{"compound": "SrCdBi2", "space_group": "I4/mmm", "method": "HSE06+SOC", "undoped conductivity σ along lattice vector a divided by scattering time τ at 300 K [×10¹⁸ per Ω m s]": 65, "undoped conductivity σ along lattice vector a divided by scattering time τ at 600 K [×10¹⁸ per Ω m s]": 110, "undoped conductivity σ along lattice vector a divided by scattering time τ at 900 K [×10¹⁸ per Ω m s]": 150, "intrinsic c-axis conductivity per unit relaxation time (σc/τ) at T = 300 K [×10¹⁸ per Ω m s]": 6.9, "intrinsic c-axis conductivity per unit relaxation time (σc/τ) at T = 600 K [×10¹⁸ per Ω m s]": 9.6, "intrinsic c-axis conductivity per unit relaxation time (σc/τ) at T = 900 K [×10¹⁸ per Ω m s]": 11}